- hexagonal MoS4Ti in P-6m2, -1.5% uniaxial strain along [1-100], other dimensions held: optB88-vdW (remark: doubtful) mean density of states in a window of roughly ±0.2 eV centred on EF 0.167 states/eV per atom
- orthorhombic HfO6SiSn in P222_1, P2221 order with 100% unlike pairs: revPBE effective mass of electrons 0.81 mₑ